{"compound": "K4RbCs3Cl8", "space_group": "R-3m, rhombohedral", "method": "r²SCAN+rVV10 shifted to the HSE06 gap", "long-wavelength refractive index": 1.56, "clamped-ion dielectric permittivity ε(∞)": 2.45, "RI at 589 nm": 1.58, "long-wavelength Δn": 0.002, "Δn(589 nm)": 0.003, "V-number": 50}
{"compound": "Pb2BaCl6", "space_group": "P-31m, trigonal", "method": "r²SCAN shifted to the HSE06 gap + SOC", "long-wavelength refractive index": 1.88, "clamped-ion dielectric permittivity ε(∞)": 3.54, "RI at 589 nm": 1.94, "long-wavelength Δn": 0.039, "Δn(589 nm)": 0.043, "V-number": 20}
{"compound": "NaH2PO4·2H2O", "space_group": "P2_12_12_1, orthorhombic", "method": "r²SCAN shifted to the HSE06 gap", "long-wavelength refractive index": 1.47, "clamped-ion dielectric permittivity ε(∞)": 2.16, "RI at 589 nm": 1.48, "long-wavelength Δn": 0.044, "Δn(589 nm)": 0.045, "V-number": 86, "measured": "refractive index = 1.4629 (single value)"}
{"compound": "K3Y(BO3)2", "space_group": "P-3m1", "method": "r²SCAN shifted to the HSE06 gap", "long-wavelength refractive index": 1.61, "clamped-ion dielectric permittivity ε(∞)": 2.60, "RI at 589 nm": 1.63, "long-wavelength Δn": 0.037, "Δn(589 nm)": 0.039, "V-number": 58}
{"compound": "BiY2F11", "space_group": "Ibam, orthorhombic", "method": "r²SCAN shifted to the HSE06 gap", "long-wavelength refractive index": 1.53, "clamped-ion dielectric permittivity ε(∞)": 2.36, "RI at 589 nm": 1.56, "long-wavelength Δn": 0.066, "Δn(589 nm)": 0.070, "V-number": 29}
{"compound": "NbTaSnO6", "space_group": "P-31c, trigonal", "method": "r²SCAN shifted to the HSE06 gap", "long-wavelength refractive index": 2.32, "clamped-ion dielectric permittivity ε(∞)": 5.40, "RI at 589 nm": 2.45, "long-wavelength Δn": 0.030, "Δn(589 nm)": 0.008, "direct absorption edge (α = 1 μm⁻¹) [eV]": 2.93}
{"compound": "ordered Sr0.8Ca0.2S", "space_group": "I4/mmm, tetragonal", "method": "r²SCAN+rVV10 shifted to the HSE06 gap", "long-wavelength refractive index": 2.09, "clamped-ion dielectric permittivity ε(∞)": 4.36, "RI at 589 nm": 2.17, "long-wavelength Δn": 0.002, "Δn(589 nm)": 0.002, "V-number": 19}
{"compound": "scheelite-type YAsO4", "method": "r²SCAN shifted to the HSE06 gap", "long-wavelength refractive index": 1.87, "clamped-ion dielectric permittivity ε(∞)": 3.49, "RI at 589 nm": 1.89, "long-wavelength Δn": 0.033, "Δn(589 nm)": 0.035, "V-number": 56}